First-principles data

CoCp2 adsorbed on bare Ir(111), coverage 0.98 per nm², intact by r2SCAN+rVV10 (remark: partly dissociated, with a bond stretched by over 18%) → shortest bond from adsorbate Co to surface Ir 2.48 angstrom, shortest bond from adsorbate C to surface Ir 2.08 angstrom, shortest bond from adsorbate H to surface Ir 1.84 angstrom, maximum change in Co–C bond length upon adsorption 1.044 angstrom, largest Δr(C–C) upon adsorption 0.104 angstrom, maximum change in C–H bond length upon adsorption 0.101 angstrom